Simulation summary

V3Re3Sb2 [R32] | MGGAC | density of states within about 0.2 eV of the Fermi level 0.678 states/eV per atom
W2Pt4Ni3 [C2/m], uniaxially strained by -2.4% along [100] | HISS | density of states within about 0.2 eV of the Fermi level 0.333 states/eV per atom
As2SSe2 [R-3m], at 8 GPa | N12-SX | calculated smallest direct gap 0.355 eV
K3Ag2AuAs2 [P2/c] | PBEsol | volume 26.8 Å³/atom